Relaxed structures from a DFT study of H at the coincidence interface of Mo(110) with two sheets of graphene

They can include metastable forms and reference structures, such as a clean host or a free molecule. Learned potentials proposed many of the starting structures, and made any amorphous part.

A slab (C88Mo96), relaxed in r2SCAN+rVV10 with the first 60 atoms held:
184
Lattice="1.8149 10.2666 0 -9.9819 5.1333 0 0 0 30.06" pbc="T T F"
C -5.473 10.73 9.573
C -4.086 11.024 9.614
C -4.894 8.398 9.722
C -5.863 9.403 9.737
C -6.438 11.729 9.739
C -3.52 8.694 9.757
C -3.122 10.023 9.778
C -3.699 12.345 9.825
C -6.036 13.057 9.795
C -4.665 13.352 9.801
C -5.284 7.086 10
C -2.564 7.698 10.038
C -6.088 4.4 10.061
C -4.325 6.07 10.112
C -2.96 6.374 10.145
C -7.204 9.109 10.107
C -1.772 10.313 10.148
C -7.791 11.437 10.077
C -6.99 14.052 10.092
C -4.173 2.376 10.19
C -4.732 4.732 10.185
C -8.411 5.111 10.191
C -7.046 5.419 10.156
C -6.639 6.76 10.165
C 1.209 7.289 10.248
C -1.184 7.99 10.241
C -8.188 10.099 10.226
C -3.769 3.719 10.337
C -2.386 4.034 10.342
C 0.403 4.657 10.347
C -1.989 5.363 10.343
C -0.193 6.996 10.321
C -8.987 7.451 10.337
C -7.604 7.77 10.289
C -0.783 9.33 10.274
C -1.373 11.651 10.318
C -8.371 13.76 10.276
C -1.795 1.696 10.385
C 0.005 3.324 10.447
C -0.593 5.658 10.414
C -9.383 6.122 10.379
C 0.618 9.624 10.358
C -0.797 0.695 10.466
C -1.396 3.029 10.454
Mo -7.962 4.524 12.526
Mo -5.227 4.489 12.514
Mo -3.43 7.044 12.519
Mo -6.158 7.075 12.505
Mo -7.042 9.609 12.515
Mo -7.939 12.18 12.54
Mo -2.529 12.222 12.537
Mo -1.604 1.899 12.626
Mo -2.489 4.467 12.597
Mo 0.206 4.518 12.61
Mo -8.897 7.095 12.6
Mo -0.707 7.073 12.592
Mo -4.327 9.641 12.594
Mo -1.64 9.649 12.56
Mo 1.114 9.608 12.603
Mo -5.235 12.199 12.588
C -4.16 9.514 6.511
C -6.515 10.213 6.546
C -5.14 10.521 6.477
C -4.737 11.852 6.525
C -4.562 8.186 6.604
C -2.785 9.822 6.577
C -7.493 11.22 6.603
C -3.364 12.156 6.634
C -7.091 12.55 6.609
C -5.716 12.856 6.595
C -7.131 3.914 6.727
C -3.584 7.182 6.712
C -2.211 7.487 6.713
C -5.935 7.881 6.684
C 0.542 8.115 6.732
C -1.809 8.816 6.66
C -6.915 8.887 6.671
C -0.437 9.122 6.741
C -8.863 10.914 6.736
C -2.384 11.151 6.659
C -8.067 13.554 6.722
C -4.781 3.214 6.779
C -5.759 4.22 6.785
C -8.108 4.919 6.828
C -5.358 5.549 6.825
C -3.985 5.857 6.829
C -1.233 6.483 6.807
C -6.334 6.557 6.806
C 0.14 6.787 6.753
C -8.282 8.583 6.835
C -0.037 10.449 6.837
C -1.018 11.454 6.828
C -7.666 14.88 6.828
C -0.478 0.485 6.915
C -2.432 2.514 6.942
C -3.411 3.52 6.907
C 0.719 4.455 6.856
C -3.009 4.851 6.916
C -1.634 5.157 6.916
C -7.706 6.248 6.877
C -8.683 7.255 6.929
C -0.076 1.814 6.983
C -1.057 2.821 7.003
C -0.653 4.151 6.961
Mo -6.164 3.214 14.708
Mo -3.448 3.211 14.74
Mo -7.05 5.777 14.701
Mo -4.333 5.789 14.697
Mo -2.514 8.336 14.732
Mo 0.204 8.344 14.741
Mo -7.936 8.355 14.732
Mo -5.224 8.352 14.702
Mo -8.848 10.924 14.735
Mo -6.143 10.928 14.714
Mo -3.435 10.903 14.724
Mo -0.724 10.903 14.747
Mo -7.06 13.487 14.734
Mo -0.7 3.215 14.78
Mo -9.772 5.779 14.768
Mo -1.611 5.782 14.76
Mo -1.617 1.931 16.972
Mo -7.957 4.494 16.957
Mo -5.246 4.501 16.955
Mo -2.527 4.502 16.963
Mo 0.213 4.497 16.969
Mo -8.86 7.06 16.963
Mo -6.142 7.062 16.954
Mo -3.432 7.068 16.955
Mo -0.699 7.06 16.969
Mo -7.049 9.63 16.96
Mo -4.336 9.631 16.953
Mo -1.615 9.628 16.966
Mo 1.108 9.633 16.971
Mo -7.958 12.2 16.964
Mo -5.239 12.197 16.954
Mo -2.526 12.199 16.964
Mo -6.15 3.217 19.192
Mo -3.43 3.215 19.193
Mo -0.703 3.214 19.19
Mo -9.777 5.78 19.191
Mo -7.055 5.781 19.192
Mo -4.334 5.78 19.191
Mo -1.612 5.78 19.19
Mo -7.959 8.347 19.193
Mo -5.239 8.345 19.191
Mo -2.521 8.348 19.189
Mo 0.204 8.347 19.196
Mo -8.867 10.913 19.196
Mo -6.145 10.913 19.19
Mo -3.429 10.915 19.191
Mo -0.707 10.914 19.197
Mo -7.054 13.48 19.19
Mo -1.611 1.93 21.426
Mo -7.963 4.499 21.426
Mo -5.242 4.497 21.426
Mo -2.519 4.496 21.426
Mo 0.204 4.497 21.426
Mo -8.871 7.065 21.427
Mo -6.147 7.063 21.425
Mo -3.427 7.062 21.425
Mo -0.705 7.064 21.427
Mo -7.055 9.628 21.425
Mo -4.333 9.63 21.424
Mo -1.612 9.631 21.427
Mo 1.112 9.629 21.428
Mo -7.963 12.196 21.427
Mo -5.242 12.198 21.425
Mo -2.52 12.199 21.426
Mo -6.15 3.214 23.556
Mo -3.427 3.215 23.554
Mo -0.704 3.213 23.555
Mo -9.779 5.78 23.555
Mo -7.057 5.779 23.555
Mo -4.333 5.781 23.555
Mo -1.612 5.78 23.554
Mo -7.963 8.345 23.554
Mo -5.24 8.346 23.556
Mo -2.521 8.348 23.555
Mo 0.203 8.347 23.555
Mo -8.87 10.912 23.554
Mo -6.147 10.913 23.555
Mo -3.428 10.914 23.555
Mo -0.705 10.915 23.554
Mo -7.055 13.479 23.556
